Computed values

We ran SevenNet-0 (machine-learned potential) on Cu5La (F-43m) and found that its K_0 is 96 GPa.

We ran evGW0@r2SCAN on MgPbSnTe3 (P3m1) and found that its calculated E_g is 0.42 eV.